Simulation summary

formula & space group & case & method & remark & result \\
\hline
bixbyite indium sesquioxide & No. 206 & oxygen–oxygen complex ($\mathrm{O_{i}}$–$\mathrm{O_{i}}$), charge -2, C1 symmetry, local vibrational mode: the 2nd highest of 5 & r²SCAN & its lab check passed, but had no case like this & harmonic vibrational frequency 687 1/cm; ω$_{harm}$ (80-site cell, 1 k-point) 718 1/cm; harmonic mode frequency ω (¹⁸O/¹⁸O defect instead of ¹⁶O/¹⁶O) 682 1/cm \\
theta-aluminium oxide & No. 12 & tin interstitial defect, lowest-energy state along the hop path & HSE06 & a rival form or path lies close; not checked against measurements & lowest principal value of the force dipole tensor at defect charge q = 0 (positive when it dilates the crystal) 17.5 eV; median of the three elastic dipole tensor eigenvalues for the defect with charge 0 (positive when the crystal tends to expand) 33.0 eV; P$_{1}$ in the 0 charge state (elastic dipole principal values ordered P$_{1}$ ≥ P$_{2}$ ≥ P$_{3}$, positive for dilatation of the crystal) 56.3 eV \\
the reaction SiH3CH3* → SiH2CH3* + H* on Si-terminated tetragonal WSi2(112) precovered with 18.5 W per nm² & - & 1.24 nm² cell & harmonic transition-state theory on r2SCAN+rVV10//rev-vdW-DF2 & the same calculation in rev-vdW-DF2 missed its lab check on clean surfaces' barriers; an adsorbed state may be short-lived; the barrier may be far too high, as the path may not begin at the reactant's lowest pose; the layer is metastable; the barrier may be far too high, as the top wasn't joined to the reactant; no saddle, as the path falls straight to the products & common logarithm of the rate constant of the back reaction in s⁻¹ per site, at 300 °C and unit coverages -4.3 \\
monoclinic HfO2 & P21/c & F on O's site next to Mg on Hf's site, charge 0, spin 1/2, on the O site with 3 Hf at a mean 2.08 Å, about C1 symmetry & r2SCAN on HSE06 geometries & this charge is never the stable one & total spin population on the F atoms 0.00 electrons; total spin population on the Hf atoms -0.03 electrons; total spin population on the Mg atoms 0.00 electrons; total spin population on the O atoms 1.03 electrons \\